Computed values

monoclinic Ru-Cu compound RuCu₅(100) slab [#12], thickness t = 7.7 Å by PBEsol -> surface energy per unit area 1.9 J m-2
monoclinic Pd-Au-In compound PdAu₄In(100) slab [#12], thickness t = 17.4 Å by PET-MAD-S 1.6 (machine-learned potential) -> surface energy per unit area 1.1 J m-2
LaPdGe2Si [I4mm], (100) surface, 4.4 Å film by HSE12s (remark: doubtful: it includes the strain energy of another functional's geometry) -> surface energy per unit area 0.9 J m-2
hexagonal Mo-Pt-Pd compound MoPt₃Pd₃(0001) slab [#176], thickness t = 9.0 Å by vdW-DF-cx (remark: doubtful: it includes the strain energy of another functional's geometry) -> surface energy per unit area 2.2 J m-2
tetragonal Ti-Nb-Fe compound Ti₃NbFe₂(110) slab [#123], thickness t = 10.4 Å by PBEsol -> surface energy per unit area 2.4 J m-2
Sc3Hf2ZrN6 [C2/m], (010) surface, 4.8 Å film by PET-OMat-S (machine-learned potential) -> surface energy per unit area 2.9 J m-2
orthorhombic Cd₂SSe(100) slab [#59], thickness t = 5.8 Å by r2SCAN+D3(BJ)-ATM -> surface energy per unit area 0.9 J m-2
rhombohedral potassium thallium iodide (KTlI₂) [#166], (11-20) face, thickness t = 4.9 Å by HSEsol (remark: doubtful: it includes the strain energy of another functional's geometry) -> surface energy per unit area 0.1 J m-2
PtPb2 [I4/mcm], (100) surface, 13.9 Å film by HSE06 (remark: doubtful: it includes the strain energy of another functional's geometry) -> surface energy per unit area 0.4 J m-2
Zr5Al3 [I4/mcm], (101) surface, 9.6 Å film by HSE06 (remark: doubtful: it includes the strain energy of another functional's geometry) -> surface energy per unit area 1.8 J m-2
monoclinic indium gallium aluminum oxide (InGaAl₂O₆) [#15], (001) face, thickness t = 10.4 Å by PBEsol -> surface energy per unit area 1.1 J m-2
tetragonal Ca-Zn-In compound Ca₅ZnIn₄(110) slab [#123], thickness t = 10.7 Å by BEEF-vdW (remark: doubtful: it includes the strain energy of another functional's geometry) -> surface energy per unit area 0.6 J m-2